Computed values

Formula; Symmetry; Case; Theory; Remark; Result
Ca2MgO3; Immm, #71; (001) slab, 9.8-Å-thick slab; DFT (PBEsol); -; specific surface energy 1.49 J m-2
Mn2FeGaC; P4/mmm, #123; neutral Fe(Ga) center, relative to the pure elements, supercell of 30 atoms; DFT (PBEsol); -; E_f 1.71 eV
FeCo2Pt; P4mm, #99; (110) slab, 3.7-Å-thick slab; r2SCAN meta-GGA; doubtful: it includes the strain energy of another functional's geometry; specific surface energy 2.23 J m-2
La2Ni3Si2; C2/m, #12; (001) slab, 11.9-Å-thick slab; DFT (PBEsol); -; work function φ 3.79 eV
TiMo3; Fm-3m; (110) surface, 4.4 Å film; r2SCAN meta-GGA; -; "average nearest-neighbor distance ⟨dNN⟩ 2.559 Å; separation of the film's two opposite outermost atomic planes 2.390 Å; shortest nearest-neighbor distance 2.513 Å"
Cd5B3O9F; Cm; neutral O vacancy (site 1 of 5), 36-atom cell, from the pure elements; DFT (PBEsol); -; E_f 4.30 eV
Ba2Sc2Au2TeSe5; Pm; -; HSE06 hybrid DFT; -; V/N 27.0 Å³ per atom
PdPtSi2; Pmn21; -; DFT-LDA; doubtful: it includes the strain energy of another functional's geometry; enthalpy of mixing ΔH_mix from the Pnma end members PtSi and PdSi -10.53 meV per atom
Ba2MgCd; P4/mmm, #123; -; BEEF-vdW; -; "DOS within ~0.4 eV of EF 0.945 states/eV per atom; Voigt–Reuss–Hill shear modulus 11.20 GPa; polycrystalline Young's modulus (Hill) 27.81 GPa; enthalpy of mixing ΔH_mix from the Pmma end members BaMg and BaCd 4.929 meV per atom; ν (Hill average) 0.241; longitudinal wave speed cL in a polycrystal 2.785 km s⁻¹"
Ca2Au3Zn6; P31m, #157; neutral Va(Au) center, periodic cell with 33 atoms; HSE06 hybrid DFT; -; DOS within ~0.4 eV of EF 0.364 states/eV per atom
CsRb4Br5; Immm, #71; Sr(Rb) center (site 2 of 2), site fraction 1/12; PET-OMat-S (machine-learned potential); -; substitution energy E_sub 0.13 eV
Ti4IrRh; P4/mmm; -; HSE06 hybrid DFT; -; theoretical E_gap 0.00 eV